Crystal	System	Theory	Remark	Result
S-adsorbed NiAl(110) (θ = 17.3 S/nm², initially adsorbate-free surface)	0.92 nm² cell	r2SCAN+rVV10	a rebuilt layer, which a real surface needn't reach; r2SCAN+rVV10's magnetism here may be an artefact	mean net atomic charge (Bader) before modification, surface Al that gains 1 added S neighbours 1.88 e; mean QTAIM (Bader) atomic charge of surface Al in the modified surface, 1 added S attached 1.92 e; mean interatomic distance, prior to modification, along the Al–Ni back bonds that stay intact, for surface Al binding 1 added S 2.475 Å; dbb(Al–Ni), mean over intact back bonds, after modification, surface Al bonded to 1 added S 2.509 Å
OH-terminated amorphous InGaZnO4 (restructured, HCl uptake of 5.2 molecules nm⁻²)	1.16 nm² cell	r2SCAN+rVV10	a rebuilt layer, which a real surface needn't reach; one patch of a glass that a learned potential made	pre-modification mean Bader charge, lifted surface Zn bonded to 3 added Cl 1.33 e; mean net Bader charge after modification, lifted surface Zn atoms bonded to 3 added Cl atoms 1.21 e; mean bond length before surface treatment for the retained back bonds to oxygen of a lifted surface zinc atom binding 3 added Cl 1.939 Å; average post-modification Zn–O bond distance over the unbroken backbonds of lifted surface Zn coordinated to 3 added Cl 1.942 Å
Ir(111) + 5.2 Br/nm² (adsorbed on the bare surface)	0.76 nm² cell	r2SCAN+rVV10	-	mean net atomic charge (Bader) before modification, surface Ir that gains 1 added Br neighbours -0.07 e; mean QTAIM (Bader) atomic charge of surface Ir in the modified surface, 1 added Br attached 0.03 e; average initial length of the Ir–Ir back bonds left unbroken by the modification, for surface Ir atoms that bond to 1 added Br 2.699 Å; mean bond distance from surface Ir carrying 1 added Br to its back-bonded Ir neighbours, intact bonds, after modification 2.697 Å
O-adsorbed RuAl(110) (θ = 8.0 O/nm², initially adsorbate-free surface)	1.00 nm² cell	r2SCAN+rVV10	a rebuilt layer, which a real surface needn't reach; r2SCAN+rVV10's magnetism here may be an artefact	pre-modification mean Bader charge, lifted surface Al bonded to 3 added O 1.72 e; mean net Bader charge after modification, lifted surface Al atoms bonded to 3 added O atoms 2.46 e; mean bond length before surface treatment for the retained back bonds to ruthenium of a lifted surface aluminum atom binding 3 added O 2.578 Å; average post-modification Al–Ru bond distance over the unbroken backbonds of lifted surface Al coordinated to 3 added O 2.759 Å
Pt(111) + 11.2 I/nm² (adsorbed on the bare surface)	0.80 nm² cell	r2SCAN+rVV10	a rebuilt layer, which a real surface needn't reach; r2SCAN+rVV10's magnetism here may be an artefact	mean net atomic charge (Bader) before modification, surface Pt that gains 1 added I neighbours -0.05 e; mean QTAIM (Bader) atomic charge of surface Pt in the modified surface, 1 added I attached -0.03 e; average initial length of the Pt–Pt back bonds left unbroken by the modification, for surface Pt atoms that bond to 1 added I 2.783 Å; mean bond distance from surface Pt carrying 1 added I to its back-bonded Pt neighbours, intact bonds, after modification 2.786 Å
initially clean bixbyite In2O3(111) with 6.8 adsorbed H atoms per nm²	1.78 nm² cell	r2SCAN+rVV10	a rebuilt layer, which a real surface needn't reach; electrons probably enter the slab's conduction band, so it's sensitive to the cell and method	mean net atomic charge (Bader) before modification, surface O that gains 1 added H neighbours -1.24 e; mean QTAIM (Bader) atomic charge of surface O in the modified surface, 1 added H attached -1.27 e; mean interatomic distance, prior to modification, along the O–In back bonds that stay intact, for surface O binding 1 added H 2.133 Å; dbb(O–In), mean over intact back bonds, after modification, surface O bonded to 1 added H 2.258 Å
a rearranged form of bare C54-TiSi2(001), after adsorbing 15.3 Cl per nm²	1.57 nm² cell	r2SCAN+rVV10	a rebuilt layer, which a real surface needn't reach	pre-modification mean Bader charge, lifted surface Ti bonded to 5 added Cl 1.25 e; mean net Bader charge after modification, lifted surface Ti atoms bonded to 5 added Cl atoms 1.87 e; mean bond length before surface treatment for the retained back bonds to silicon of a lifted surface titanium atom binding 5 added Cl 2.628 Å; average post-modification Ti–Si bond distance over the unbroken backbonds of lifted surface Ti coordinated to 5 added Cl 2.592 Å
hydroxylated wurtzite ZnO(0001) with 5.6 bridging OH per nm², in which 3.7 OH per nm² have been swapped for F	1.08 nm² cell	r2SCAN+rVV10	the polar slab has an unscreened field	mean net atomic charge (Bader) before modification, surface Zn that gains 1 added F neighbours 1.31 e; mean QTAIM (Bader) atomic charge of surface Zn in the modified surface, 1 added F attached 1.33 e; mean interatomic distance, prior to modification, along the Zn–O back bonds that stay intact, for surface Zn binding 1 added F 2.005 Å; dbb(Zn–O), mean over intact back bonds, after modification, surface Zn bonded to 1 added F 1.996 Å
initially bare InP(110), after adsorbing 12.2 H per nm²	1.47 nm² cell	r2SCAN+rVV10	a rebuilt layer, which a real surface needn't reach	mean net atomic charge (Bader) before modification, surface P that gains 1 added H neighbours -0.85 e; mean QTAIM (Bader) atomic charge of surface P in the modified surface, 1 added H attached -0.17 e; mean interatomic distance, prior to modification, along the P–In back bonds that stay intact, for surface P binding 1 added H 2.533 Å; dbb(P–In), mean over intact back bonds, after modification, surface P bonded to 1 added H 2.565 Å
Al(111) + 3.6 Cl/nm² (adsorbed on the bare surface)	0.83 nm² cell	r2SCAN+rVV10	a rebuilt layer, which a real surface needn't reach	pre-modification mean Bader charge, lifted surface Al bonded to 3 added Cl 0.01 e; mean net Bader charge after modification, lifted surface Al atoms bonded to 3 added Cl atoms 1.58 e; pre-modification mean bond distance of intact back bonds to Al for lifted surface Al coordinated by 3 added Cl 2.820 Å; Al–Al distance following modification, averaged over the intact back bonds of a lifted surface Al carrying 3 added Cl 2.772 Å
Ru(0001) + 5.3 Br/nm² (adsorbed on the bare surface)	0.76 nm² cell	r2SCAN+rVV10	-	mean net atomic charge (Bader) before modification, surface Ru that gains 1 added Br neighbours -0.06 e; mean QTAIM (Bader) atomic charge of surface Ru in the modified surface, 1 added Br attached 0.08 e; average initial length of the Ru–Ru back bonds left unbroken by the modification, for surface Ru atoms that bond to 1 added Br 2.656 Å; mean bond distance from surface Ru carrying 1 added Br to its back-bonded Ru neighbours, intact bonds, after modification 2.653 Å
initially clean MgO(100) with 0.7 nm⁻² of O replaced, each by 2 F	1.41 nm² cell	r2SCAN+rVV10	-	mean net atomic charge (Bader) before modification, surface Mg that gains 1 added F neighbours 1.74 e; mean QTAIM (Bader) atomic charge of surface Mg in the modified surface, 1 added F attached 1.75 e; mean interatomic distance, prior to modification, along the Mg–O back bonds that stay intact, for surface Mg binding 1 added F 2.097 Å; dbb(Mg–O), mean over intact back bonds, after modification, surface Mg bonded to 1 added F 2.067 Å